First-principles data

When the N_i–P_Mo defect pair in Mo (molybdenum) (Im-3m) (108-site supercell) is calculated with PBEsol on rescaled r2SCAN geometries (remark: not checked against measurements; the interaction reaches far, so further shells and periodic images may matter; only an order of magnitude, with no vibrational entropy), the log10 of the equilibrium pairing constant (the pairs' concentration over the product of the lone atoms', all per host atom, in dilute solution at 100 °C) is 9.4 and the log10 of the equilibrium pairing constant (the pairs' concentration over the product of the lone atoms', all per host atom, in dilute solution at 400 °C) is 5.3.
When interstitial O paired with Co substituting for Cu in Cu (copper) (Fm-3m) (108-site supercell) is calculated with r2SCAN (remark: not checked against measurements; a lower filling of the d orbitals may be missing; only an order of magnitude, with no vibrational entropy), the log10 of the equilibrium pairing constant (the pairs' concentration over the product of the lone atoms', all per host atom, in dilute solution at 100 °C) is 3.5 and the log10 of the equilibrium pairing constant (the pairs' concentration over the product of the lone atoms', all per host atom, in dilute solution at 400 °C) is 2.3.
We ran PBEsol on rescaled r2SCAN geometries on the pair of off-center substitutional O atoms on Ni sites in NiSi (nickel monosilicide) (Pnma) (MnP type structure, 96-site supercell) (remark: not checked against measurements; may include binding to the vacancy beside O; the two sharing one site, which wasn't tried, may be lower; only an order of magnitude, with no vibrational entropy) and found that its log10 of the equilibrium pairing constant (the pairs' concentration over the product of the lone atoms', all per host atom, in dilute solution at 100 °C) is 21.0 and its log10 of the equilibrium pairing constant (the pairs' concentration over the product of the lone atoms', all per host atom, in dilute solution at 400 °C) is 11.9.
We ran RPBE on rescaled r2SCAN geometries on the C_i–P_Ru defect pair in Ru (ruthenium) (P6_3/mmc) (96-site supercell) (remark: not checked against measurements; the interaction reaches far, so further shells and periodic images may matter; only an order of magnitude, with no vibrational entropy) and found that its log10 of the equilibrium pairing constant (the pairs' concentration over the product of the lone atoms', all per host atom, in dilute solution at 100 °C) is 5.1 and its log10 of the equilibrium pairing constant (the pairs' concentration over the product of the lone atoms', all per host atom, in dilute solution at 400 °C) is 3.2.
We ran RPBE on rescaled r2SCAN geometries on the substitutional Ti-Ti pair on Co sites in Co (cobalt) (Fm-3m) (108-site supercell) (remark: not checked against measurements; only an order of magnitude, with no vibrational entropy) and found that its log10 of the equilibrium pairing constant (the pairs' concentration over the product of the lone atoms', all per host atom, in dilute solution at 100 °C) is 1.6 and its log10 of the equilibrium pairing constant (the pairs' concentration over the product of the lone atoms', all per host atom, in dilute solution at 400 °C) is 1.3.
We ran PBEsol on rescaled r2SCAN geometries on the O_i–O_i defect pair in W (tungsten) (Im-3m) (108-site supercell) (remark: not checked against measurements; the interaction reaches far, so further shells and periodic images may matter; only an order of magnitude, with no vibrational entropy) and found that its log10 of the equilibrium pairing constant (the pairs' concentration over the product of the lone atoms', all per host atom, in dilute solution at 100 °C) is 16.7 and its log10 of the equilibrium pairing constant (the pairs' concentration over the product of the lone atoms', all per host atom, in dilute solution at 400 °C) is 9.2.
When the H-O pair (interstitial H and interstitial O) in Nb (Im-3m) (108-site supercell) is calculated with RPBE on rescaled r2SCAN geometries (remark: not checked against measurements; only an order of magnitude, with no vibrational entropy), the log10 of the equilibrium pairing constant (the pairs' concentration over the product of the lone atoms', all per host atom, in dilute solution at 100 °C) is 1.0 and the log10 of the equilibrium pairing constant (the pairs' concentration over the product of the lone atoms', all per host atom, in dilute solution at 400 °C) is 0.8.